DFT results

r2SCAN run on Ag2O6RuTa [C2/c, No. 15] finished: E_form = -1.48 eV/atom
HSE06 run on Cs3F6Lu [P21/c, No. 14] finished: computed energy band gap = 8.04 eV
HSE06 run on GeO6PbTe [P312, No. 149] finished: computed energy band gap = 3.67 eV
r2SCAN run on KPrSiS4 [P21] finished: crystal density = 3.07 g/cm³, decomposition energy (negative if stable) = -53 meV per atom; vs lab value: KPrSiS4 (monoclinic): density 3.161 g/cm³ (single crystal, X-ray density)
PBE run on SrRu2B2 [Fddd] finished: crystal density = 6.73 g/cm³, decomposition energy (negative if stable) = 42 meV per atom, cohesion energy = 5.80 eV/atom, density of states at the Fermi level = 0.50 per eV per atom
r2SCAN+rVV10 run on MgS8Sc4Tl2 [P2/m, No. 10] finished: net magnetic moment μ = 0.00 μB per atom
PBEsol run on Cs3Cr2F12 [R3m] finished: E_form = -2.66 eV/atom
RPBE run on ILa2O2 [P4/nmm, No. 129], compare: mixture finished: volume calculated with the RPBE functional = 31.32 Å^3/atom, ΔEf (RPBE) = -2.704 eV/atom
r2SCAN+U run on FeNi2O6Os [R3, No. 146] finished: E_form = -1.34 eV/atom
r2SCAN+D3 run on BiTeI [P63mc] finished: crystal density = 6.60 g/cm³, decomposition energy (negative if stable) = -30 meV per atom; vs lab value: BiTeI (P3m1): density 6.91 g/cm³ (experimental density)
r2SCAN+rVV10 run on sphalerite-type CuF finished: net magnetic moment μ = 0.03 μB per atom
PBEsol+DMFT at 600 K run on FeF2 [C2/m], double counting: following, kelvin: 600 finished: magnetic-ion contribution to the states at the poorer edge of the DMFT gap (0 if there is no gap or a wide band sets it) = 51 %